1. NiAl2 [C2/m], ε_biax = -2.25% in the (001) plane, all other strains zero: DFT-PBEsol DOS near EF (about ±0.2 eV) 0.330 states/eV per atom, strain energy Es 13.73 meV atom⁻¹, average in-plane normal stress (+ tensile, − compressive) -7.707 GPa
2. Sn2Si2CGe3 [Pm]: DFT-PBE DOS near EF (about ±0.2 eV) 0.044 states/eV per atom
3. TiVSi4 [F222], on the lattice of TiNbSi4: DFT-PBE DOS near EF (about ±0.2 eV) 0.349 states/eV per atom
4. In4AlN3Sb2 [R3m]: revPBE (remark: doubtful) DOS near EF (about ±0.2 eV) 0.222 states/eV per atom
5. PdNiGeSi [Pmc21], +2.4% uniaxial strain along [100]: DFT (LDA) DOS near EF (about ±0.2 eV) 0.239 states/eV per atom, strain energy Es 2.780 meV atom⁻¹, uniaxial stress σ (positive in tension) 2.617 GPa
6. Pt3NiGeSi3 [Pm], under uniaxial strain of +3% in the [001] direction: DFT-PBEsol DOS near EF (about ±0.2 eV) 0.307 states/eV per atom, strain energy Es 6.993 meV atom⁻¹, uniaxial stress σ (positive in tension) 5.043 GPa
7. HfFeH2 [Cmmm]: DFT (LDA) (remark: doubtful) DOS near EF (about ±0.2 eV) 0.562 states/eV per atom
8. Ag3Sb [P-6m2], +2% biaxial strain in the (0001) plane, other dimensions held: DFT-PBEsol (remark: doubtful) DOS near EF (about ±0.2 eV) 0.363 states/eV per atom, avg. Fermi velocity vF 9.386 10⁵ m/s